With r²SCAN, we obtain for an In atom (bonded to 4 O and 1 H; to 5 O without the defect; 1.86 Å from the defect) at interstitial H (charge -1; as H on metal; nearest metals Zn at 1.7 Å, In at 1.9 Å, Zn at 3.0 Å, Ga at 3.3 Å and Ga at 3.5 Å) in low-density amorphous structure of InGaZnO₄ at 5.53 grams per cubic centimetre (remark: not checked against measurements; a learned potential made the glass; usually not the lowest form at this charge; without the cell's charged background, about 0.2 eV higher per unit of positive charge; with the core hole its sign may differ) an initial-state In 1s core-level binding energy shift relative to the In average in the defect-free film of 0.05 eV and an initial-state indium 1s core-electron binding energy minus that of the same atom without the defect of -0.01 eV. With LDA, we obtain for ZrO₂:Bi (Pca2₁, 18.8% cation-site substitution, 4.69% of O sites vacant for charge balance) (σ = 0, Zr₂₆Bi₆O₆₁ SQS (one configuration), monodomain, direction 1 = longest axis, direction 3 = +P defined from the fluorite structure) (remark: not checked against measurements; a more distorted form of the stress-free polar phase is lower) a C11 of 300 GPa, a C22 of 296 GPa, a C33 of 305 GPa, a C23 of 118 GPa, a C13 of 101 GPa and a C12 of 118 GPa. Calculations on a Si atom (bonded to 3 N at 1.71 to 1.78 Å; 0.0 Å from the defect's centre; 2.3 Å into the amorphous Si3N4 from the interface) at a Si dangling bond (backed by three N) (charge 0; spin moment 1 μB; 2.3 Å into the amorphous Si3N4 from the interface) in a stack of SiO2 on Si3N4 (model 2) with HSE06 (remark: one small model of the interface) yield a net charge on Si from ground-state IAO population analysis of 1.12 e. Calculations on Na_Zr in t-ZrO₂ with r²SCAN (remark: the spin is unsure; this charge state isn't settled) yield a local magnetic moment on the Na atom in charge state +3, within its PAW sphere of 0.00 Bohr magnetons. Calculations on the etch step *Al + *OH + HCl(g) + H2O(g) → *Al-Cl + H2O(g) + H2O(g) (HCl turning OH into H2O, with H2O as the proton's relay) on hydroxyl-terminated α-Al₂O₃(0001) with 15.3 bridging OH groups per nm² (in-plane supercell area: 1.37 nm2) with r²SCAN+rVV10 (remark: the saddle covers only a later part of the step; the saddle may be that of another motion) yield a ΔZPE from the path's initial state to the transition state of -0.04 eV and a ΔZPE of the transition state relative to the separated reactants of 0.16 eV. Calculations on an O atom (bonded to 3 In and 1 Zn; 3.42 Å from the defect) at an O vacancy holding one H (charge -1; as H on metal; the missing O was bonded to 3 In and 1 Zn; nearest metals In at 1.9 Å, Zn at 2.3 Å, In at 2.3 Å, In at 2.5 Å and In at 3.7 Å) in amorphous phase of In-Ga-Zn-O with 5:1:3 cation stoichiometry with LAK on r²SCAN geometries (remark: such values missed their lab check; a learned potential made the glass; it may ionize in a larger cell; metals trap two of the electrons, and in HSE06 such forms are almost never as stable as charge +1) yield a ¹⁷O QCC (C_Q) of 0.53 MHz. With r²SCAN, we obtain for TaLiO₃ in R3c, rhombohedral (LiNbO₃-type phase, stretched in the [0001] direction under uniaxial stress conditions) (remark: past the first instability in r2SCAN) a shortest Ta–O bond length at peak stress among bonds present in the unstrained crystal of 1.86 Å, a largest separation of initially neighbouring tantalum and oxygen atoms at the highest stress reached of 2.37 Å, a shortest Li–O bond length at peak stress among bonds present in the unstrained crystal of 1.98 Å and a largest separation of initially neighbouring lithium and oxygen atoms at the highest stress reached of 2.58 Å. Calculations on Mo on Al's site in α-AlF3 in R-3c with r²SCAN yield a d_min(Mo–F), q = -1 of 2.09 Å and a displacement of Mo from the lattice site in charge state -1 of 0.00 Å. With GGA-PBEsol, we obtain for oxygen interstitial in a TiN(001)/amorphous Al₂O₃/TiN(001) sandwich with 5.2 additional oxygen atoms per nm² (distance to the outermost electrode plane 1.7 Å, interface 1, sheet density 8.6×10¹³ cm⁻²) (remark: one site in one model; the defect moves or rebonds away from this site; includes another atom's leaving its site; includes a wider rearrangement of the stack; only its sign was checked against measurements) an electron barrier shift (positive for an increase in effective work function) of -0.45 eV. With scalar-relativistic Hartree-Fock, we obtain for an isolated pair of neutral Cu and Bi atoms (lowest electronic state found, spin-unrestricted) (remark: unlike r2SCAN's) a net unpaired electron count at an internuclear distance of 0.35 Å of 4. With r²SCAN on HSE06 geometries, we obtain for V_Si in 4H-SiC (4H polytype, charge -1, spin 3/2, on the hexagonal site of Si, about C3v symmetry, nucleus: Si with 4 C at 1.89 Å, 4.66 Å from the atom with the most spin, mean of 3 alike) (remark: the isotropic part lacks core polarization) an isotropic part of the ²⁹Si hyperfine tensor of -1.57 MHz and a ²⁹Si dipolar hyperfine coupling T (A∥ = a_iso + 2T) of -0.30 MHz. With RPBE on r²SCAN+rVV10 geometries, we obtain for one Mn atom on free-standing graphene with a divacancy whose 4 rim atoms are each terminated by one H (remark: the same calculation in r2SCAN+rVV10 missed its lab check) an Eb at the lowest-energy site, relative to the free atom (positive = bound) of 0.10 eV, a transition-state energy relative to the isolated atom, for passage through the sheet of 0.39 eV, an energy at the global minimum site vs. adatom on the pristine sheet of -0.33 eV and an energy of the penetration transition state referenced to the adatom on the pristine sheet of 0.16 eV. Calculations on the gas-phase reaction WCl6 + SiH4 → WHCl5 + SiH3Cl with transition-state theory on ωB97M(2)//ωB97M-V (remark: not checked against measurements) yield a base-10 logarithm of the per-molecule reaction rate in s⁻¹ at 200 °C and p(co-reactant) = 100 Pa of -5.7, a base-10 logarithm of the per-molecule reaction rate in s⁻¹ at 300 °C and p(co-reactant) = 100 Pa of -4.0 and a base-10 logarithm of the per-molecule reaction rate in s⁻¹ at 400 °C and p(co-reactant) = 100 Pa of -2.8. Calculations on the aqueous oxidation of the Si-Si bond of SiH3-SiH3 (a cluster model of silicon) by H2O2 with F⁻ (+3 explicit H2O, [preassociated etchant] = 1 M, stepwise oxidation) with LC-ωPBE-D3(BJ)/SMD//B3LYP-D4 (remark: this method missed its lab check; the change with temperature is unreliable) yield a log10(k_Eyring/s⁻¹) per bond at 80 °C with 1 mol/L pre-associated etchant of -6.9. Calculations on As on N's site in GaAl7N8 in Cm (an ordered alloy, on the 2a site with 3 Al + 1 Ga neighbours at a mean 1.91 Å, with the pure elements as reservoirs) with r²SCAN with HSE06 band edges (remark: not checked against measurements) yield a formation energy with the Fermi level at midgap of 5.42 eV and a preferred defect charge q with the electron chemical potential at mid-gap of 0.00 e. Calculations on the second transition state in the aqueous cleavage of the Si-B bond of SiH2(OH)-BH3⁻ (a cluster model of boron-doped silicon) by F⁻ (3 further explicit waters, etchant at 1 mol/L, direct path with no adduct; at this point: Si-F forms and Si-B breaks) with ωB97M-V/SMD//B3LYP-D4 (remark: continuum solvation is poor at so high a charge) yield a WBI of the Si–B bond to the leaving group of 0.22, a net atomic charge of the silicon centre from intrinsic atomic orbitals of 1.24 e, a charge of the departing B atom in the intrinsic atomic orbital basis of -0.34 e and a Wiberg bond order of the Si–F bond being formed of 0.07. Calculations on AlHI(a) → AlH(a) + I(a) on RhAl(110)-Al/Rh with harmonic transition-state theory on rev-vdW-DF2 (remark: this method missed its lab check on barriers) yield a base-10 logarithm of the per-site reverse rate constant in s⁻¹ at 300 °C and unit coverages of 6.9. With r²SCAN, we obtain for an excess Ca atom in non-crystalline Ta₂O₅ (net charge +2, Fermi energy at midgap, cell average over ground-state sites) (remark: not checked against measurements; a learned potential made the glass) a formation energy with μ_Ca = E(bulk Ca) of -6.09 eV and a formation energy with μ_Ca set to the energy of an isolated Ca atom of -8.19 eV. With detailed balance with unit sticking on optB88-vdW//rev-vdW-DF2, we obtain for CH3F adsorbed on Al-terminated γ-TiAl(110) (remark: the same calculation in rev-vdW-DF2 missed its lab check on binding energies) a log10 k_des(200 °C) in s⁻¹ of 11.8, a log10 k_des(300 °C) in s⁻¹ of 12.2 and a log10 k_des(400 °C) in s⁻¹ of 12.4. With ωB97X-D3(BJ), we obtain for gaseous InBr3(OMe2) (name: tribromo(dimethyl ether)indium) an In Hirshfeld charge of 0.47 e, a least positive Hirshfeld partial charge among the bromine atoms of -0.24 e, a maximum Hirshfeld partial charge among the Br atoms of -0.23 e and a Hirshfeld charge on the dimethyl ether ligand of 0.22 e. Calculations on Rh(111) surface alloy with 25 at.% Ni in the outermost layer with GGA-PBEsol (remark: the added element's arrangement is assumed) yield an Ed − EF (outermost-layer Ni atoms) of -1.33 eV and an Ed − EF (outermost-layer Rh atoms) of -1.78 eV. Calculations on pentakis(dimethylamido)tantalum adsorbed on a full inhibitor layer of bis(dimethylamino)dimethylsilane (bound by SiMe2(NMe2)2 + H* → SiC4H12N* + C2H7N; 0.7 per nm²) on amorphous SiO₂ with a methylated surface, used as a model of SiOCH, having 2.8 Si-CH₃ and 1.4 OH per square nanometer (1.45 nm² periodic slab model) with transition-state theory on optB88-vdW//r²SCAN+rVV10 (remark: not checked against measurements; one patch of a glass that a learned potential made; the slab may have a lower form; with estimated vibrations) yield a log10 of the molecular desorption rate constant in s⁻¹ at 150 °C of 8.6, a log10 of the molecular desorption rate constant in s⁻¹ at 250 °C of 10.7 and a log10 of the molecular desorption rate constant in s⁻¹ at 350 °C of 12.2. With HSE06 on r²SCAN geometries, we obtain for interstitial S at the Lomer edge dislocation in Si in Fd-3m (Burgers vector 1/2⟨110⟩, line along ⟨110⟩, glide plane (001), core structure: 5/7 ring, one defect per 15.4 Å of line) (remark: the same calculation in r2SCAN missed its lab check; the crystal between the cell's cores is strongly sheared) a defect–dislocation binding energy at EF = EV + 0.23 eV, positive for attraction of 2.80 eV and a defect–dislocation binding energy at EF = EV + 0.93 eV, positive for attraction of 2.80 eV. Calculations on Zr-alloyed BaTiO₃ perovskite with 4 Zr on the Ti sublattice per 8 formula units (one quasi-random cell, stress-free, space group Cc) with HSE06 on r²SCAN+rVV10 geometries (remark: not checked against measurements) yield a calculated electronic band gap of 4.16 eV.